First-principles data

H interstitial in amorphous In-Ga-Zn-O (In:Ga:Zn = 2:1:2) (structure 5, 161 atoms per cell, EF = EC, μ = ½E(H₂)) was studied in HSE06 (relaxed in HSE06) (remark: a learned potential made the glass; the activation energy is too high, to judge by measurements), where its sum of the lowest formation energy and the long-range migration barrier, charge +1 equals 0.10 eV. H interstitial in amorphous In-Si-Zn-O (In:Si:Zn = 3:1:2) (structure 5, 145 atoms per cell, EF = EC, μ = ½E(H₂)) was studied in HISS (remark: a learned potential made the glass; the activation energy is too high, to judge by measurements on In-Ga-Zn oxides), where its sum of the lowest formation energy and the long-range migration barrier, charge +1 equals 0.52 eV. Within hybrid DFT (HSE06), H interstitial in amorphous In-Ti-O (In:Ti = 5:1) (structure 3, 155 atoms per cell, EF = EC, μ = ½E(H₂)) (remark: a learned potential made the glass; the activation energy is too high, to judge by measurements on In-Ga-Zn oxides) is found to have a sum of the lowest formation energy and the long-range migration barrier, charge +1 of 0.31 eV. Within hybrid DFT (HSE06), interstitial H in amorphous In-Hf-Zn oxide (In:Hf:Zn = 3:1:2) (145-atom sample no. 3, Fermi level at the conduction band minimum, against ½H2) (remark: a learned potential made the glass; the activation energy is too high, to judge by measurements on In-Ga-Zn oxides) is found to have a sum of the lowest formation energy and the long-range migration barrier, charge +1 of 0.34 eV. interstitial H in amorphous In-Ga-Zn oxide (In:Ga:Zn = 2:3:1) (174-atom sample no. 6, Fermi level at the conduction band minimum, against ½H2) was studied in HSE06 (relaxed in HSE06) (remark: a learned potential made the glass; the activation energy is too high, to judge by measurements), where its sum of the lowest formation energy and the long-range migration barrier, charge +1 equals 0.42 eV. H interstitial in amorphous In-Zn-O (In:Zn = 2:1) (sample average, EF set to the CBM, μ = ½E(H₂)) was studied in HISS (remark: a learned potential made the glass; the activation energy is too high, to judge by measurements), where its sum of the lowest formation energy and the long-range migration barrier, charge +1 equals 0.10 eV. H interstitial defect in amorphous InGaZnO₄ (structure 8, 168 atoms per cell, EF = EC, μ = ½E(H₂)) was studied in hybrid DFT (HSE06) (remark: a learned potential made the glass; the activation energy is too high, to judge by measurements; corrected for the glass's own relaxation), where its sum of the lowest formation energy and the long-range migration barrier, charge +1 equals 0.30 eV. H interstitial in amorphous In-Sn-Zn-O (In:Sn:Zn = 4:1:1) (structure 3, 150 atoms per cell, EF = EC, μ = ½E(H₂)) was studied in HISS (remark: a learned potential made the glass; the activation energy is too high, to judge by measurements on In-Ga-Zn oxides), where its sum of the lowest formation energy and the long-range migration barrier, charge +1 equals 0.01 eV. Within DFT (r2SCAN), H interstitial in amorphous Ga-Zn-O (Ga:Zn = 1:2) (structure 5, 156 atoms per cell, EF = EC, μ = ½E(H₂)) (remark: a learned potential made the glass; the activation energy is too high, to judge by measurements) is found to have a sum of the lowest formation energy and the long-range migration barrier, charge +1 of 0.51 eV. H interstitial in amorphous In-W-O (In:W = 5:1) (sample average, EF set to the CBM, μ = ½E(H₂)) was studied in hybrid DFT (HSE06) (remark: a learned potential made the glass; the activation energy is too high, to judge by measurements on In-Ga-Zn oxides), where its sum of the lowest formation energy and the long-range migration barrier, charge +1 equals 0.46 eV. Within HISS, H interstitial in amorphous In-Mg-O (In:Mg = 5:1) (structure 4, 145 atoms per cell, EF = EC, μ = ½E(H₂)) (remark: a learned potential made the glass; the activation energy is too high, to judge by measurements on In-Ga-Zn oxides) is found to have a sum of the lowest formation energy and the long-range migration barrier, charge +1 of 0.27 eV. Within DD-PBE0, H interstitial in amorphous In-Ga-Zn-O (In:Ga:Zn = 5:1:3) (structure 1, 168 atoms per cell, EF = EC, μ = ½E(H₂)) (remark: a learned potential made the glass; the activation energy is too high, to judge by measurements) is found to have a sum of the lowest formation energy and the long-range migration barrier, charge +1 of 0.17 eV.